Simulation summary

Li2AgCu2Cl5 (space group C2/m)
functional: DFT-PBEsol
remark: doubtful: the cell and its end members may not have kept one structure
energy of mixing from Ag3Cu2Cl5 and Li3Cu2Cl5 in the C2/m structure: 5.411 meV/atom